Calculated properties

Within r²SCAN, a phosphorus substitutional on oxygen (P$_\text{O}$) in rutile-type RuO$_2$ (1 in every 16 substituted) is found to have a substitution energy of 3.65 eV.

Sb substituting for Pt in SnPtS4 (space group P-3m1) (1 in 4) was studied in r2SCAN+rVV10 (remark: doubtful: the moment doesn't fit the electron count, so bands are partly filled on this k-mesh), where its net spin moment of the cell equals 0.844 μB and its largest spin moment on one atom equals 0.074 μB.

A neutral oxygen-site vacancy (V$_\text{O}$) in low cristobalite (SiO$_2$) (24-atom simulation cell) was studied in DFT-LDA, where its mean outward shift of the defect site's first shell of neighbours equals -0.280 Å and its largest shift of a host atom equals 0.978 Å.

Within GGA-PBEsol, villiaumite (NaF) is found to have a lattice constant a of 4.628 Å. When it is measured, a = 4.62 Å (cubic).

The (11$\bar{2}$0) surface of HfZrNi$_2$Sn$_2$ (space group R3m) (t$_{film}$ = 6.5 Å) was studied in GGA-PBE, where its surface energy equals 1.85 J/m².

Hf$_3$Rh$_3$SiGe$_2$ (space group P$\bar{6}$) was studied in GGA-PBEsol (remark: doubtful: it includes the strain energy of another functional's geometry), where its energy of mixing from HfRhGe and HfRhSi in the P-62m structure equals 1.375 meV/atom.

Within DFT-LDA, a neutral tungsten-site vacancy (V$_\text{W}$) (next to 6 Te) in WSTe (space group P$\bar{6}$m2) (36-atom simulation cell) (remark: doubtful) is found to have a net spin moment of the cell of 0.156 μB and a largest spin moment on one atom of 0.021 μB.

Within GGA-PBEsol, InBPAs (space group P3m1) is found to have a lattice constant a of 3.711 Å and a lattice constant c of 6.394 Å.